At the r2SCAN level, CoNi3In12 [Amm2] shows a formation energy referenced to the P42/mnm phases of CoIn3 and NiIn3 of 1.909 meV atom⁻¹.